With r²SCAN, we obtain for hexagonal Mn3WTiZr (space group P6_3mc) a G-modulus of 75 GPa and a modulus of elasticity of 187 GPa. With r2SCAN+rVV10, we obtain for monoclinic Cd5Hg3Tl2Te9 (space group Cm) a G-modulus of 12 GPa and a modulus of elasticity of 32 GPa. With r2SCAN+U, we obtain for BiMnO3 (space group C2/c) a G-modulus of 59 GPa and a modulus of elasticity of 151 GPa. With r2SCAN+rVV10, we obtain for orthorhombic HgNdCsTe3 (space group Cmcm) a G-modulus of 13 GPa and a modulus of elasticity of 33 GPa. With r2SCAN+U, we obtain for CaCu3SnTc3O12 (space group Pmmn) a G-modulus of 98 GPa and a modulus of elasticity of 255 GPa. With r²SCAN, we obtain for hexagonal Ir12MnMo3 (space group P-6m2) a G-modulus of 183 GPa and a modulus of elasticity of 466 GPa. With r²SCAN, we obtain for orthorhombic AlGa4Ru6Cr (space group Immm) a G-modulus of 104 GPa and a modulus of elasticity of 270 GPa. Calculations on monoclinic Co3CrP2 (space group P2_1/m) with r²SCAN yield a G-modulus of 114 GPa and a modulus of elasticity of 290 GPa. With r2SCAN+rVV10, we obtain for hexagonal MoO2 (space group P6_3/mmc) a G-modulus of 62 GPa and a modulus of elasticity of 156 GPa. With r²SCAN, we obtain for tetragonal Ga6Co7Cr3 (space group P-4m2) a G-modulus of 83 GPa and a modulus of elasticity of 213 GPa. With r²SCAN, we obtain for Ge2SiO6 (space group P42/mnm) a G-modulus of 171 GPa and a modulus of elasticity of 423 GPa. Calculations on orthorhombic Ga2InMnTi4 (space group Pmmm) with r²SCAN yield a G-modulus of 51.4 GPa and a modulus of elasticity of 132 GPa.